Computed values

Formula, Space group, Case, Functional, Remark, Reciprocal of the direction-averaged inverse hole effective mass [m0]
C4Cl4S3, "P-1, no. 2", -, HLE17, doubtful, 5.253
Pb3CdSSe3, "Imm2, no. 44", +2% strain applied along the [100] axis, GGA-PBEsol, -, 0.237
KMnCl3, Pm-3m, -3% biaxial strain in the (111) plane, r2SCAN+rVV10, doubtful, 1.093
C6H8B2Te4, "P-1, no. 2", under 2 GPa, rVV10, -, 0.886
C4Cl3CoO4Ge, "R3, no. 146", under 1 GPa, rVV10, doubtful, 6.463
TaNb2AsO10, "Cm, no. 8", under 8 GPa, GGA-PBEsol, -, 1.743
Sc2GaF9, "P-3m1, no. 164", -1.2% strain applied along the [0001] axis, HSE, doubtful, 3.062
MgHgZn2Te4, "Aem2, no. 39", -, r2SCAN-L, -, 0.263
InSbS3, "P3m1, no. 156", fixed InSbSe3 cell, TASK, -, 0.858
C10F4N4S4, "P21/c, no. 14", -, SCAN+rVV10, doubtful, 2.119
Li5NI2, Immm, on the lattice of Li5NBr2, r²SCAN, doubtful, 2.659
PbCdTe2, "P-4m2, no. 115", -, WC, -, 0.569